Crystal & Symmetry & Case & Functional & Remark & Depth of the donor charge transition level from the CBM [eV] & Depth ΔE of the deepest defect level from the closer of E$_c$ and E$_v$ [eV] \\
\hline
Sn$_2$ZnMgAs$_4$ & I-4 & Cu in an interstitial position ($\mathrm{Cu_{i}}$) & a hydrogen-like model (on r²SCAN+rVV10's band mass) & a hydrogen-like estimate & 0.01 & 0.01 \\